Simulation summary

Formula & Symmetry & System & Theory & Computed band gap E$_{g}$ [eV] \\
\hline
Al1 As2 Ga1 & Pmn2$_{1}$ & same cell size and shape as GaAlP$_{2}$ & HSE03 & 1.8 \\
O3 Ru1 Ti1 & R3c & 7.5 GPa & r²SCAN & 0.6 \\